{"formula": "gas-phase protonolysis SnCl2 + (CH3)2NNH2 → Sn(CH3N(CH3)NH)Cl + HCl", "xc": "ωB97M-V//ωB97X-D3(BJ)", "reaction enthalpy at 298 K [kJ/mol]": 69.4, "Gibbs energy of reaction at 100 °C and 1 bar [kJ/mol]": 81.0, "Gibbs energy of reaction at 200 °C and 1 bar [kJ/mol]": 84.7, "Gibbs energy of reaction at 300 °C and 1 bar [kJ/mol]": 88.3, "Gibbs energy of reaction at 400 °C and 1 bar [kJ/mol]": 91.8}